{"compound": "amorphous In-Ga oxide (In:Ga = 1:1)", "system": "O atom (bonded to 1 In and 3 Ga; 2.56 Å from the defect) at an O vacancy holding one H (charge -1; as H on metal; the missing O was bonded to 1 In and 2 Ga; nearest metals Ga at 1.6 Å, Ga at 1.6 Å, In at 2.3 Å, In at 3.4 Å and Ga at 3.6 Å)", "method": "r²SCAN", "remark": "such values missed their lab check; a learned potential made the glass; metals trap two of the electrons, and in HSE06 such forms are almost never as stable as charge +1; the sign means little, as η is near 1", "quadrupole coupling C_Q of ¹⁷O [MHz]": 3.04, "field-gradient asymmetry η": 0.98}
{"compound": "amorphous In-Zn oxide (In:Zn = 2:1)", "system": "O atom (bonded to 2 In and 1 Zn; 3.42 Å from the defect) at interstitial H (charge -1; as a hydroxyl; nearest metals Zn at 2.2 Å, In at 2.3 Å, In at 2.4 Å, In at 2.6 Å and Zn at 2.7 Å)", "method": "r²SCAN", "remark": "such values missed their lab check; a learned potential made the glass; it may ionize in a larger cell; metals trap two of the electrons, and in HSE06 such forms are almost never as stable as charge +1; includes a lasting rearrangement of the glass", "quadrupole coupling C_Q of ¹⁷O [MHz]": 4.34, "field-gradient asymmetry η": 0.47}
{"compound": "amorphous In-Ga-Zn oxide (In:Ga:Zn = 3:1:1)", "system": "O atom (bonded to 2 In and 1 Ga; 3.88 Å from the defect) at interstitial H (charge -1; as a hydroxyl; nearest metals In at 2.6 Å, Zn at 2.8 Å, In at 2.8 Å, In at 2.9 Å and In at 3.0 Å)", "method": "r²SCAN", "remark": "such values missed their lab check; a learned potential made the glass; it may ionize in a larger cell; metals trap two of the electrons, and in HSE06 such forms are almost never as stable as charge +1; includes a lasting rearrangement of the glass", "quadrupole coupling C_Q of ¹⁷O [MHz]": 5.13, "field-gradient asymmetry η": 0.15}
{"compound": "amorphous Ga-Zn mixed oxide with a molar Ga-to-Zn ratio of 5:1", "system": "O atom (bonded to 2 Ga and 1 Zn; 3.36 Å from the defect) at interstitial H (charge -1; as a hydroxyl; nearest metals Ga at 2.4 Å, Ga at 2.5 Å, Ga at 2.6 Å, Ga at 2.6 Å and Ga at 2.9 Å)", "method": "HSE06 on r2SCAN geometries", "remark": "such values missed their lab check; a learned potential made the glass; metals trap two of the electrons; includes a lasting rearrangement of the glass", "quadrupole coupling C_Q of ¹⁷O [MHz]": 4.97}
{"compound": "amorphous In-Zn oxide (In:Zn = 1:2)", "system": "O atom (bonded to 2 In and 2 Zn at 2.02 to 2.15 Å), defect-free, quenched sample 5", "method": "HSE06 on r2SCAN geometries", "remark": "such values missed their lab check; a learned potential made the glass", "quadrupole coupling C_Q of ¹⁷O [MHz]": -2.33}
{"compound": "In-Ga-Zn oxide (amorphous, 1:1:2 metal atomic ratio)", "system": "O atom (bonded to 4 Zn; 3.16 Å from the defect) at interstitial H (charge -1; as a hydroxyl; nearest metals Zn at 2.4 Å, In at 2.6 Å, In at 2.7 Å, Ga at 2.9 Å and Zn at 2.9 Å)", "method": "HSE06 on r2SCAN geometries", "remark": "such values missed their lab check; a learned potential made the glass; it may ionize in a larger cell; metals trap two of the electrons, and in HSE06 such forms are almost never as stable as charge +1; includes a lasting rearrangement of the glass", "quadrupole coupling C_Q of ¹⁷O [MHz]": -2.88}
{"compound": "amorphous Ga₂O₃ (a-Ga₂O₃)", "system": "O atom (bonded to 3 Ga at 1.86 to 2.03 Å), quenched structure 6, no defects", "method": "HSE06 on r2SCAN geometries", "remark": "such values missed their lab check; a learned potential made the glass", "quadrupole coupling C_Q of ¹⁷O [MHz]": 4.21}
{"compound": "In-Ga-Zn oxide (amorphous, 1:4:1 metal atomic ratio)", "system": "O atom (bonded to 2 In and 1 Ga at 1.82 to 2.12 Å), quenched structure 8, no defects", "method": "HSE06 on r2SCAN geometries", "remark": "such values missed their lab check; a learned potential made the glass", "quadrupole coupling C_Q of ¹⁷O [MHz]": 5.37}
{"compound": "amorphous In-Ga-Zn oxide (In:Ga:Zn = 2:3:1)", "system": "O atom (bonded to 3 In and 1 Zn; 2.73 Å from the defect) at an O vacancy holding two H (charge 0; as two H on metals; the missing O was bonded to 1 In and 2 Ga; nearest metals Ga at 2.0 Å, In at 2.1 Å, Ga at 2.5 Å, In at 3.0 Å and Ga at 3.4 Å)", "method": "r²SCAN", "remark": "such values missed their lab check; a learned potential made the glass", "quadrupole coupling C_Q of ¹⁷O [MHz]": -1.67, "field-gradient asymmetry η": 0.56}
{"compound": "amorphous In-Zn mixed oxide with a molar In-to-Zn ratio of 5:1", "system": "O atom (bonded to 4 In; 3.56 Å from the defect) at an O vacancy holding one H (charge -1; as H on metal; the missing O was bonded to 3 In; nearest metals In at 1.8 Å, In at 2.1 Å, In at 2.4 Å, In at 3.4 Å and In at 3.6 Å)", "method": "r²SCAN", "remark": "such values missed their lab check; a learned potential made the glass; it may ionize in a larger cell; metals trap two of the electrons, and in HSE06 such forms are almost never as stable as charge +1; the sign means little, as η is near 1", "quadrupole coupling C_Q of ¹⁷O [MHz]": 2.74, "field-gradient asymmetry η": 0.95}
{"compound": "amorphous In-Ga mixed oxide with a molar In-to-Ga ratio of 1:2", "system": "O atom (neighbours Ga at 1.83 Å (which has 4 O), Ga at 1.90 Å (3 O), In at 2.11 Å (5 O); 2.42 Å from the defect) at an O vacancy holding one H (charge +1; as H on metal; the missing O was bonded to 1 In and 2 Ga; nearest metals Ga at 1.7 Å, In at 2.2 Å, Ga at 2.4 Å, In at 3.2 Å and Ga at 3.6 Å)", "method": "HSE06 on r2SCAN geometries", "remark": "such values missed their lab check; a learned potential made the glass", "quadrupole coupling C_Q of ¹⁷O [MHz]": 4.84, "field-gradient asymmetry η": 0.22}
{"compound": "In-Ga-Zn oxide (amorphous, 10:1:1 metal atomic ratio)", "system": "O atom (bonded to 3 In and 1 Zn; 2.80 Å from the defect) at an O vacancy holding two H (charge +2; as one H on metal and a hydroxyl; the missing O was bonded to 3 In and 1 Ga; nearest metals Ga at 1.8 Å, In at 2.2 Å, In at 2.5 Å, In at 2.8 Å and In at 3.6 Å)", "method": "HSE06 on r2SCAN geometries", "remark": "such values missed their lab check; a learned potential made the glass; includes a lasting rearrangement of the glass", "quadrupole coupling C_Q of ¹⁷O [MHz]": 3.87}
{"compound": "amorphous In-Zn oxide (In:Zn = 1:5)", "system": "O atom (of a hydroxyl; neighbours Zn at 1.99 Å (which has 4 O), Zn at 2.15 Å (4 O), Zn at 2.18 Å (5 O); H at 0.997 Å; 1.0 Å from the defect) at interstitial H (charge +1; as a hydroxyl; nearest metals Zn at 2.2 Å, Zn at 2.4 Å, Zn at 2.6 Å, Zn at 2.7 Å and In at 2.8 Å)", "method": "LAK on r2SCAN geometries", "remark": "such values missed their lab check; a learned potential made the glass", "quadrupole coupling C_Q of ¹⁷O [MHz]": -4.11, "field-gradient asymmetry η": 0.28}
{"compound": "In-Ga-Zn oxide (amorphous, 4:1:1 metal atomic ratio)", "system": "O atom (bonded to 4 In; 3.37 Å from the defect) at an O vacancy with one H 2.9 Å away (charge -1; as H on metal; the missing O was bonded to 3 In and 1 Zn; the metals nearest to the vacant site are In at 1.9 Å, In at 2.1 Å, Zn at 2.2 Å, In at 2.2 Å and In at 3.6 Å)", "method": "r²SCAN", "remark": "such values missed their lab check; a learned potential made the glass; it may ionize in a larger cell; metals trap two of the electrons, and in HSE06 such forms are almost never as stable as charge +1", "quadrupole coupling C_Q of ¹⁷O [MHz]": -2.99, "field-gradient asymmetry η": 0.26}
{"compound": "amorphous In-Ga mixed oxide with a molar In-to-Ga ratio of 1:5", "system": "O atom (bonded to 1 In and 2 Ga; 2.93 Å from the defect) at interstitial H (charge -1; as H on metal; nearest metals In at 1.7 Å, Ga at 2.3 Å, Ga at 2.7 Å, Ga at 2.9 Å and Ga at 3.0 Å)", "method": "HSE06 on r2SCAN geometries", "remark": "such values missed their lab check; a learned potential made the glass; usually not the lowest form at this charge; includes a lasting rearrangement of the glass", "quadrupole coupling C_Q of ¹⁷O [MHz]": 3.99}
{"compound": "amorphous In-Ga-Zn oxide (In:Ga:Zn = 1:2:1)", "system": "O atom (bonded to 2 In and 2 Ga; 3.17 Å from the defect) at interstitial H (charge -1; as H on metal; nearest metals Ga at 1.7 Å, In at 2.1 Å, Zn at 3.5 Å, Ga at 3.6 Å and Ga at 3.8 Å)", "method": "HSE06 on r2SCAN geometries", "remark": "such values missed their lab check; a learned potential made the glass; usually not the lowest form at this charge; includes a lasting rearrangement of the glass", "quadrupole coupling C_Q of ¹⁷O [MHz]": -1.93}
{"compound": "In-Ga-Zn oxide (amorphous, 1:1:4 metal atomic ratio)", "system": "O atom (bonded to 1 Ga and 2 Zn; to 1 Ga and 3 Zn without the defect; 2.70 Å from the defect) at an O vacancy holding one H (charge +1; as H on metal; the missing O was bonded to 2 Ga and 2 Zn; nearest metals Ga at 1.8 Å, Ga at 1.9 Å, Zn at 2.5 Å, Zn at 2.7 Å and Zn at 3.3 Å)", "method": "LAK on r2SCAN geometries", "remark": "such values missed their lab check; a learned potential made the glass; includes a lasting rearrangement of the glass", "quadrupole coupling C_Q of ¹⁷O [MHz]": 4.30}
{"compound": "amorphous In-Ga-Zn oxide (In:Ga:Zn = 3:2:1)", "system": "O atom (bonded to 3 In; to 4 In without the defect; 3.19 Å from the defect) at interstitial H (charge -1; as H on metal; nearest metals In at 1.8 Å, In at 1.9 Å, Zn at 3.0 Å, In at 3.2 Å and Ga at 3.2 Å)", "method": "HSE06 on r2SCAN geometries", "remark": "such values missed their lab check; a learned potential made the glass; usually not the lowest form at this charge; includes a lasting rearrangement of the glass", "quadrupole coupling C_Q of ¹⁷O [MHz]": 4.20}
{"compound": "amorphous In-Ga mixed oxide with a molar In-to-Ga ratio of 3:1", "system": "O atom (bonded to 4 In at 2.15 to 2.37 Å), quenched structure 6, no defects", "method": "r²SCAN", "remark": "such values missed their lab check; a learned potential made the glass", "quadrupole coupling C_Q of ¹⁷O [MHz]": -2.30, "field-gradient asymmetry η": 0.34}
{"compound": "amorphous Ga-Zn oxide (Ga:Zn = 1:1)", "system": "O atom (bonded to 3 Ga at 1.89 to 1.92 Å), defect-free, quenched sample 3", "method": "HSE06 on r2SCAN geometries", "remark": "such values missed their lab check; a learned potential made the glass", "quadrupole coupling C_Q of ¹⁷O [MHz]": 6.05}
{"compound": "amorphous Ga-Zn mixed oxide with a molar Ga-to-Zn ratio of 1:2", "system": "O atom (bonded to 2 Ga and 1 Zn; 2.57 Å from the defect) at interstitial H (charge -1; as H on metal; nearest metals Zn at 1.7 Å, Zn at 1.7 Å, Zn at 2.6 Å, Ga at 2.7 Å and Zn at 2.7 Å)", "method": "LAK on r2SCAN geometries", "remark": "such values missed their lab check; a learned potential made the glass; usually not the lowest form at this charge", "quadrupole coupling C_Q of ¹⁷O [MHz]": 5.54}
{"compound": "In-Ga-Zn oxide (amorphous, 2:1:3 metal atomic ratio)", "system": "O atom (of a hydroxyl; neighbours Ga at 1.95 Å (which has 5 O), In at 2.15 Å (6 O); H at 1.011 Å; 1.01 Å from the defect) at interstitial H (charge -1; as a hydroxyl; nearest metals Ga at 2.3 Å, In at 2.7 Å, Zn at 2.7 Å, In at 2.9 Å and In at 3.0 Å)", "method": "r²SCAN", "remark": "such values missed their lab check; a learned potential made the glass; the structure isn't a minimum in HSE06; it may ionize in a larger cell; metals trap two of the electrons, and in HSE06 such forms are almost never as stable as charge +1", "quadrupole coupling C_Q of ¹⁷O [MHz]": 4.51, "field-gradient asymmetry η": 0.72}
{"compound": "amorphous In₂O₃ (a-In₂O₃)", "system": "O atom (bonded to 4 In; 2.87 Å from the defect) at an O vacancy holding two H (charge 0; as two H on metals; the missing O was bonded to 3 In; nearest metals In at 2.2 Å, In at 2.3 Å, In at 2.4 Å, In at 3.2 Å and In at 3.2 Å)", "method": "r²SCAN", "remark": "such values missed their lab check; a learned potential made the glass", "quadrupole coupling C_Q of ¹⁷O [MHz]": 1.59, "field-gradient asymmetry η": 0.66}
{"compound": "amorphous In-Ga mixed oxide with a molar In-to-Ga ratio of 2:1", "system": "O atom (bonded to 3 Ga at 1.83 to 1.93 Å), quenched structure 3, no defects", "method": "r²SCAN", "remark": "such values missed their lab check; a learned potential made the glass", "quadrupole coupling C_Q of ¹⁷O [MHz]": 6.92, "field-gradient asymmetry η": 0.35}